Calculated properties

DFT (r2SCAN) predicts that Pb2WTiO6 [C2/m] has an average nearest-neighbor distance at the 12-coordinate Pb site of 2.811 angstrom.

DFT (r2SCAN) gives Cu<sub>5</sub>Pb [#12] an average nearest-neighbor distance at the 12-coordinate Pb site of 2.827 angstrom.